Calculated properties

- ZrAu5Al2 [P4/mmm], (110) surface: DFT-r2SCAN surface energy 0.90 J/m²
- YRh2Sb [Fm-3m], (111) surface: DFT-r2SCAN surface energy 1.02 J/m²
- Sc2CF2 [P-3m1], (0001) surface: DFT-r2SCAN surface energy 0.09 J/m²
- AcSi2P2N7 (211) [Pmn21]: DFT-r2SCAN (remark: may be polar) surface energy 1.93 J/m²